Calculations on an O atom (bonded to C, and to Si of the surface) of intact adsorbed butanal on amorphous Si3N4 bearing 4.3 NH2 groups and 4.3 NH groups per square nanometer (coverage 0.86 × 10¹⁴ cm⁻²) with HSE06 ΔSCF on r2SCAN+rVV10 geometries (remark: not checked against measurements; one small patch, and a learned potential made the glass; the surface is metastable, as it has a lower form; at best metastable, as a reacted form is lower) yield a core-level O 1s binding-energy shift (relative to O bonded to C in gaseous butanal) of -3.11 eV.

With r2SCAN ΔSCF, we obtain for Ga on In's site in InGaZnO4 [P2/m] (Ga and Zn ordered in rows, charge 0, on the In site with 6 O at 2.17 to 2.23 Å, atom: O with 2 Ga at 1.94 to 2.12 Å and 2 In at 2.22 Å, 2.1 Å from the defect) (remark: such values missed their lab check) a core-level O 1s binding-energy shift (relative to the same site in the perfect crystal) of -0.04 eV, a core-level O 1s binding-energy shift (relative to the mean over O's sites in the perfect crystal) of -0.14 eV, an initial-state part of the O 1s shift (relative to the same site in the perfect crystal) of -0.03 eV and a final-state (screening) part of the O 1s shift (relative to the same site in the perfect crystal) of -0.01 eV.

Calculations on an O atom (neighbours Ga at 1.84 Å (which has 4 O), Zn at 1.91 Å (4 O), In at 2.12 Å (5 O)) in amorphous In-Ga-Zn-O (In:Ga:Zn = 1:1:2) (quenched, defect-free, sample ID 3) with HSE06 ΔSCF on r2SCAN geometries (remark: not checked against measurements; a learned potential made the glass) yield a core-level O 1s binding-energy shift (relative to its element's mean in the defect-free film) of -0.67 eV.

Calculations on an O atom (bonded to Ru, and to Ir of the surface; one of 3 alike) of intact adsorbed RuO4 on (2×2) phase of fcc-site O on Ir(111) at 1/4 ML coverage (coverage 0.98 × 10¹⁴ cm⁻²) with RPBE ΔSCF on r2SCAN+rVV10 geometries (remark: not checked against measurements; a bond of the surface opens) yield a core-level O 1s binding-energy shift (relative to O bonded to Ru in gaseous RuO4, after adding the adsorbate-free surface's work function) of -3.93 eV.

Calculations on a Sn–vacancy defect pair (Sn_Hf–V_O) in monoclinic HfO2 [P21/c, no. 14] (charge 0, on the O site with 3 Hf at 2.04 to 2.14 Å, atom: O with 3 Hf at 2.14 to 2.24 Å and 1 Sn at 2.38 Å, 2.4 Å from the defect) with HSE06 ΔSCF on r2SCAN geometries (remark: such values missed their lab check) yield a core-level O 1s binding-energy shift (relative to the same site in the perfect crystal) of -0.48 eV and a core-level O 1s binding-energy shift (relative to the mean over O's sites in the perfect crystal) of -0.22 eV.

Calculations on an O atom (neighbours Ga at 1.90 Å (which has 6 O), Zn at 2.02 Å (4 O), In at 2.12 Å (5 O), In at 2.29 Å (6 O)) in amorphous In-Ga-Zn-O (In:Ga:Zn = 2:1:1) (quenched, defect-free, sample ID 3) with LAK ΔSCF on r2SCAN geometries (remark: not checked against measurements; a learned potential made the glass) yield a core-level O 1s binding-energy shift (relative to its element's mean in the defect-free film) of 0.15 eV.

With PBEsol ΔSCF on r2SCAN geometries, we obtain for a C–H defect pair (C_Si–H_i) in alpha-quartz O2Si (charge +1, atom: O with 1 H at 0.97 Å and 1 Si at 1.63 Å, 1.0 Å from the defect) (remark: such values missed their lab check) a core-level O 1s binding-energy shift (relative to the perfect crystal) of 0.96 eV.

With r2SCAN ΔSCF, we obtain for a Mg–Si defect pair (Mg_In–Si_In) in bixbyite In2O3 (charge 0, on the In site with 6 O at 2.13 to 2.23 Å, atom: O with 1 Si at 1.66 Å and 2 In at 2.36 Å, 1.7 Å from the defect) (remark: such values missed their lab check) a core-level O 1s binding-energy shift (relative to the perfect crystal) of 0.23 eV, an initial-state part of the O 1s shift (relative to the perfect crystal) of -0.27 eV and a final-state (screening) part of the O 1s shift (relative to the perfect crystal) of 0.50 eV.

With r2SCAN ΔSCF on HSE06 geometries, we obtain for an O atom (bonded to 3 Al at 1.74 to 1.99 Å; 2.5 Å from the defect's centre; 5.3 Å into the amorphous Al2O3 from the interface) at an O vacancy (charge +2; 5.2 Å into the amorphous Al2O3 from the interface) in a stack of amorphous Al2O3 on amorphous InGa3Zn2O8 (remark: atoms' shifts narrowly missed their lab check; one small model of the interface; includes this model's interface dipole) a core-level O 1s binding-energy shift (relative to the mean line inside the amorphous InGa3Zn2O8 without the defect) of 0.52 eV.

Calculations on a Sb-for-Hf substitution in tetragonal HfO4Si [I41/amd, no. 141] (charge -1, atom: O with 1 Si at 1.61 Å, 1 Hf at 2.16 Å and 1 Sb at 2.24 Å, 2.2 Å from the defect) with PBEsol ΔSCF on r2SCAN geometries (remark: such values missed their lab check) yield a core-level O 1s binding-energy shift (relative to the perfect crystal) of -0.72 eV.

With PBEsol ΔSCF on HSE06 geometries, we obtain for an O atom (bonded to 2 Si at 1.70 to 1.72 Å and 1 Hf at 2.47 Å; 0.2 Å into the amorphous HfSiO4 from the interface) in a stack of HfSiO4-on-silicon system with (001) substrate orientation (remark: atoms' shifts narrowly missed their lab check; one small model of the interface) a core-level O 1s binding-energy shift (relative to the mean line inside the amorphous HfSiO4) of 0.60 eV, an initial-state part of the O 1s shift (relative to the mean line inside the amorphous HfSiO4) of 1.30 eV and a final-state (screening) part of the O 1s shift (relative to the mean line inside the amorphous HfSiO4) of -0.70 eV.

With PBEsol ΔSCF on r2SCAN+rVV10 geometries, we obtain for an O atom (bonded to H and C, and to Ti of the surface; donating an H bond to N) of intact adsorbed BuOH on clean TiN(100) surface (coverage 0.86 × 10¹⁴ cm⁻²) (remark: not checked against measurements; the hole is probably overscreened in this small cell) a core-level O 1s binding-energy shift (relative to O bonded to H and C in gaseous BuOH, after adding the adsorbate-free surface's work function) of -1.64 eV.

Calculations on an O atom (neighbours In at 2.10 Å (which has 5 O), In at 2.11 Å (6 O), In at 2.15 Å (6 O)) in amorphous In-Ga-Zn-O (In:Ga:Zn = 5:1:3) (quenched, defect-free, sample ID 1) with r2SCAN ΔSCF (remark: not checked against measurements; a learned potential made the glass) yield a core-level O 1s binding-energy shift (relative to its element's mean in the defect-free film) of -0.60 eV.

With r2SCAN ΔSCF, we obtain for an O atom (neighbours Ga at 1.91 Å (which has 5 O), Zn at 1.94 Å (4 O), Zn at 2.07 Å (4 O), Zn at 2.22 Å (4 O); 3.93 Å from the defect) at an O vacancy (charge 0; the missing O was bonded to 3 In and 1 Ga; nearest metals Ga at 1.7 Å, In at 2.2 Å, In at 2.5 Å, In at 2.6 Å and Zn at 3.1 Å) in amorphous In-Ga-Zn-O (In:Ga:Zn = 1:3:2) (remark: not checked against measurements; a learned potential made the glass) a core-level O 1s binding-energy shift (relative to its element's mean in the defect-free film) of 0.21 eV.

Calculations on a Sb-for-Zr substitution in monoclinic O2Zr (charge -1, atom: O with 2 Zr at 2.08 to 2.11 Å and 1 Sb at 2.09 Å, 2.1 Å from the defect) with PBEsol ΔSCF on r2SCAN geometries (remark: such values missed their lab check) yield a core-level O 1s binding-energy shift (relative to the same site in the perfect crystal) of -0.02 eV and a core-level O 1s binding-energy shift (relative to the mean over O's sites in the perfect crystal) of -0.24 eV.

With r2SCAN ΔSCF on HSE06 geometries, we obtain for an O atom (bonded to 1 H at 0.96 Å and 1 Si at 1.61 Å with an angle of 120°; 5.4 Å into the amorphous SiO2 from the interface) in a stack of Si(001)–SiO2 interface subjected to a biaxial compression of 1.5% (remark: atoms' shifts narrowly missed their lab check; one small model of the interface) a core-level O 1s binding-energy shift (relative to the mean line inside the amorphous SiO2) of -0.13 eV.

Calculations on a N–O defect pair (N_O–O_N) in sinoite (N2OSi2) (charge 0, atom: O with 3 Si at 1.73 to 1.91 Å, part of the defect) with r2SCAN ΔSCF (remark: such values missed their lab check) yield a core-level O 1s binding-energy shift (relative to the perfect crystal) of 1.80 eV, an initial-state part of the O 1s shift (relative to the perfect crystal) of 2.04 eV and a final-state (screening) part of the O 1s shift (relative to the perfect crystal) of -0.24 eV.

Calculations on an O atom (of a hydroxyl; neighbours Ga at 2.10 Å (which has 5 O), Ga at 2.10 Å (3 O), Ga at 2.13 Å (5 O); H at 1.010 Å; 1.01 Å from the defect) at interstitial H (charge -1; as a hydroxyl; nearest metals Ga at 2.4 Å, Ga at 2.4 Å, Ga at 2.5 Å, Ga at 2.5 Å and Ga at 2.6 Å) in amorphous Ga-Zn-O with Ga:Zn = 2:1 with LAK ΔSCF on r2SCAN geometries (remark: a learned potential made the glass; metals trap two of the electrons, and in HSE06 such forms are almost never as stable as charge +1; without the cell's charged background, about 0.2 eV higher per unit of positive charge) yield a core-level O 1s binding-energy shift (relative to its element's mean in the defect-free film) of 1.52 eV.

Calculations on an O atom (bonded to 3 Hf at 2.05 to 2.11 Å; 4.0 Å from the defect's centre; 3.9 Å into the amorphous HfO2 from the interface) at an O vacancy (charge +2; 5.8 Å into the amorphous HfO2 from the interface) in a stack of amorphous HfO2/amorphous InGa3Zn2O8 heterostructure with HSE06 ΔSCF (remark: atoms' shifts narrowly missed their lab check; one small model of the interface) yield a core-level O 1s binding-energy shift (relative to the same atom without the defect) of 0.54 eV.

Calculations on an O atom (of a hydroxyl; neighbours Zn at 2.02 Å (which has 4 O), In at 2.21 Å (6 O), Zn at 2.26 Å (5 O); H at 0.970 Å; 0.97 Å from the defect) at interstitial H (charge +1; as a hydroxyl; nearest metals Zn at 2.5 Å, Zn at 2.7 Å, Zn at 2.8 Å, In at 2.9 Å and Ga at 3.6 Å) in amorphous In-Ga-Zn-O (In:Ga:Zn = 4:2:3) with r2SCAN ΔSCF (remark: a learned potential made the glass; without the cell's charged background, about 0.2 eV higher per unit of positive charge) yield a core-level O 1s binding-energy shift (relative to its element's mean in the defect-free film) of 1.58 eV.

With PBEsol ΔSCF on r2SCAN+rVV10 geometries, we obtain for an O atom (bonded to H and C, and to W of the surface) of intact adsorbed BuOH on clean (110) surface of tungsten (coverage 0.88 × 10¹⁴ cm⁻²) (remark: not checked against measurements) a core-level O 1s binding-energy shift (relative to O bonded to H and C in gaseous BuOH, after adding the adsorbate-free surface's work function) of -0.25 eV.

Calculations on an O atom (neighbours Zn at 2.01 Å (which has 4 O), In at 2.07 Å (4 O), In at 2.20 Å (6 O); 2.69 Å from the defect) at an O vacancy (charge +2; the missing O was bonded to 2 In and 2 Zn; nearest metals Zn at 2.1 Å, In at 2.3 Å, In at 2.5 Å, Zn at 3.0 Å and Zn at 3.1 Å) in amorphous In-Zn-O with In:Zn = 1:1 with r2SCAN ΔSCF (remark: not checked against measurements; a learned potential made the glass; without the cell's charged background, about 0.2 eV higher per unit of positive charge) yield a core-level O 1s binding-energy shift (relative to its element's mean in the defect-free film) of 0.23 eV.

Calculations on an O atom (of a hydroxyl; neighbours Ga at 2.05 Å (which has 4 O), Zn at 2.07 Å (4 O), In at 2.28 Å (5 O); H at 0.970 Å; 0.97 Å from the defect) at interstitial H (charge -1; as a hydroxyl; nearest metals Ga at 2.3 Å, Zn at 2.3 Å, In at 2.6 Å, Ga at 2.8 Å and Ga at 3.0 Å) in amorphous In-Ga-Zn-O (In:Ga:Zn = 1:2:1) with HSE06 ΔSCF on r2SCAN geometries (remark: a learned potential made the glass; it may ionize in a larger cell; metals trap two of the electrons, and in HSE06 such forms are almost never as stable as charge +1; without the cell's charged background, about 0.2 eV higher per unit of positive charge) yield a core-level O 1s binding-energy shift (relative to its element's mean in the defect-free film) of 1.96 eV.

With PBEsol ΔSCF on r2SCAN+rVV10 geometries, we obtain for an O atom (bonded to 2 H, and to Al of the surface; donating an H bond to O) of intact adsorbed H2O on amorphous Al2O3 surface at a coverage of 7.2 OH per nm² (coverage 0.90 × 10¹⁴ cm⁻²) (remark: not checked against measurements; one small patch, and a learned potential made the glass; the surface is metastable, as it has a lower form) a core-level O 1s binding-energy shift (relative to O bonded to 2 H in gaseous H2O) of -1.82 eV.